{"formula": "lithium lead iodide (LiPbI3)", "sg": "R-3", "xc": "r2SCAN+rVV10", "formation energy [eV atom⁻¹]": -1.0}
{"formula": "indium zirconium nitride (InZr4N3)", "sg": "P63/mmc", "xc": "DFT (PBEsol)", "cell volume per atom [Å3/atom]": 14}
{"formula": "Ni3Sn", "sg": "Pmmn", "case": "(021) surface, no spin", "xc": "DFT (r2SCAN)", "E_surf [J m-2]": 1.6}
{"formula": "lanthanum nickel silicide (LaNi2Si)", "sg": "Cmcm", "case": "(131) face", "xc": "DFT (r2SCAN)", "remark": "on (131), with the saddle 0.66 eV below the gas", "r2SCAN E_act for surface dissociation of H2O (gas-phase initial state) [eV]": 0.00}
{"formula": "Ta6Ni16Ge7", "sg": "Fm-3m", "xc": "DFT (r2SCAN)", "computed bandgap energy [eV]": 0.0}
{"formula": "lead magnesium cadmium sulfide (PbMg8Cd3S12)", "sg": "P1", "xc": "r2SCANh", "formation energy [eV atom⁻¹]": -1.3}
{"formula": "hafnium nitride (Hf5N4)", "sg": "R-3m", "xc": "DFT (r2SCAN)", "ρ [g/cm³]": 13.64, "formation energy ΔE_cp relative to the most competing phases [meV per atom]": 64, "cohesive energy [eV atom⁻¹]": 7.41, "density of states at the Fermi energy [per eV per atom]": 0.46}
{"formula": "rock-salt GeTe", "xc": "r2SCAN+rVV10", "ρ [g/cm³]": 6.28, "formation energy ΔE_cp relative to the most competing phases [meV per atom]": 49, "cohesive energy [eV atom⁻¹]": 3.29, "lab value": "density 6.14 g/cm³ (halite); GeTe (R3m): cohesive energy 589 kJ/mol (heats of formation)"}
{"formula": "wurtz-stannite Cu2MgSiSe4", "xc": "DD-r2SCANH with spin-orbit coupling", "computed bandgap energy [eV]": 2.3}
{"formula": "Si19Te8", "sg": "R3c", "xc": "the study of doping limits (r2SCAN, against HSE06's band edges)", "n-type doping limit below the conduction band minimum [eV]": 0.542}
{"formula": "BaCuO2", "sg": "Cmcm", "xc": "DFT (r2SCAN)", "cell volume per atom [Å3/atom]": 16}
{"formula": "cesium copper thorium sulfide (Cs2Cu2ThS4)", "sg": "C2/m", "xc": "DFT (r2SCAN)", "net magnetization [μB per atom]": 0.0}